Computed values

Task: estimate the DFT-r2SCAN result for the (11-20) surface plane of Co3Al (space group P-6m2, hexagonal) (film thickness 5.1 Å).
Answer: work function 4.27 eV

Task: estimate the DFT-HSE06 result for a (0001) film of TaAlSi (~11 Å thick, outermost Al replaced by Ga).
Answer: work function 3.91 eV

Q: What does DFT-r2SCAN give for the (100) surface plane of CaAuAl (space group P4/nmm, tetragonal) (film thickness 6.4 Å)?
A: The work function is 3.34 eV.

Task: estimate the DFT-HSE06 result for the (010) surface plane of TeSe (space group P2_12_12_1, orthorhombic) (film thickness 13.1 Å) (remark: doubtful: this k-mesh is coarse for a metal).
Answer: work function 5.14 eV

Q: What does DFT-r2SCAN give for the (100) surface plane of La3GaSi (space group P2_1/m, monoclinic) (film thickness 13.7 Å)?
A: The work function is 4.03 eV.

Q: What does r²SCAN+SOC give for the (110) surface of Pd4Te (space group P-421c) (11.4 Å film)?
A: The work function is 4.59 eV.

Task: estimate the DFT-PBEsol result for the (10-10) surface plane of Y3PS2 (space group P-3m1, trigonal) (film thickness 13.5 Å).
Answer: work function 3.38 eV

Task: estimate the SCAN+rVV10 result for the (10-10) surface of ScPd6Sn2 (space group P-62m) (6.5 Å film).
Answer: work function 4.71 eV